{"compound": "a single Co adatom on bare GaAs(110)", "method": "r2SCAN+rVV10", "remark": "it lies within the top layers, so is no ordinary adatom", "nearest-neighbor Ga distance at the lowest-energy site [Å]": 2.35, "perpendicular height over the clean surface's highest atom, in the most favorable site [Å]": -0.84, "Bader charge at the preferred adsorption site [e]": 0.18, "Hirshfeld spin moment (absolute value) of the adsorbed atom at its global-minimum adsorption site [μB]": 1.34}